r2SCAN with spin-orbit coupling predicts that TeSe2O6 [Pa-3] has a r2SCAN valence-band split-off energy of 0.006 eV, a valence-band-edge spin splitting calculated with r²SCAN of 0.000 meV, a VBM k-linear spin-splitting strength (r2SCAN+SOC) of 0.00 eV Å, a relative weight of the Rashba component in the r2SCAN valence-band-edge spin texture of 0.00 % and a CB-edge spin splitting Δc from r2SCAN of 0.000 meV.